Crystal & Space group & Case & Functional & Result \\
\hline
monoclinic Rh3Ni2 & C2/m, No. 12 & - & r²SCAN + SOC & orbital moments (spins along [3 0 −2], Ni) 0.067 μB \\
Gd2S3-type Sc2O3 & Pnma & holes & HSE06 + SOC & highest power factor over relaxation time (900 K) 46 ×10¹⁰ W/(m K² s) \\
monoclinic IrTl2KBr8 & P2/m, No. 10 & - & r²SCAN+rVV10 & field gradient Vzz (Ir) 8.37 ×10²¹ V/m²; field gradient's asymmetry (Ir) 0.10; quadrupole coupling size (Ir) 165 MHz; highest NQR line (Ir) 82.8 MHz \\
KNaBiCl6 & P312 & - & r²SCAN+rVV10 shifted to the HSE06 gap & refractive index at long wavelengths 1.97; electronic permittivity 3.88; refractive index at 589 nm 1.94; birefringence at long wavelengths 0.065; birefringence at 589 nm 0.365; onset of direct absorption at 1 per μm 0.94 eV \\
hexagonal CuNi & P6_3/mmc, No. 194 & - & r²SCAN + SOC & magnetic anisotropy constant -0.024 MJ/m³; magnetic anisotropy energy -0.0032 meV per magnetic atom \\
monoclinic ordered LaGa0.5Al0.5 & P2_1/m, No. 11 & - & DFT (r2SCAN) & field gradient Vzz (Ga) -0.38 ×10²¹ V/m²; field gradient's asymmetry (Ga) 0.61; quadrupole coupling size (Ga) 1.57 MHz; highest NQR line (Ga) 0.833 MHz; field gradient Vzz (Al) -0.86 ×10²¹ V/m²; field gradient's asymmetry (Al) 0.65 \\
monoclinic MnLiBr3 & P2_1/m, No. 11 & - & r²SCAN+U+rVV10 & mean spins with what they induce (Mn) 5 μB \\
tetragonal Zn2IrMn & I4/mmm, No. 139 & - & DFT (r2SCAN) & quadrupole coupling size (Ir) 52.3 MHz; highest NQR line (Ir) 26.1 MHz \\
ErIr2Si2 & I4/mmm & 193Ir Mössbauer spectrum & DFT (r2SCAN) & quadrupole splitting (Ir) -0.38 mm/s; field gradient Vzz (Ir) -2.49 ×10²¹ V/m²; field gradient's asymmetry (Ir) 0.00 \\
tetragonal GaCs9O4 & I4/mcm, No. 140 & - & r²SCAN+rVV10 & nearest neighbours (Ga–O) 1.88 Å; nearest neighbours (Cs–O) 2.86 Å; nearest neighbours (Cs–Cs) 4.02 Å \\
triclinic V6CuO15 & P1, No. 1 & - & r²SCAN+U & Young's modulus 119 GPa; universal anisotropy index 0.70 \\
rhombohedral AuPtMn2Sb2 & R3m, No. 160 & 197Au nuclear gamma resonance (NGR) spectrum & DFT (r2SCAN) & quadrupole splitting (Au) -0.03 mm/s; field gradient Vzz (Au) -0.31 ×10²¹ V/m²; field gradient's asymmetry (Au) 0.00 \\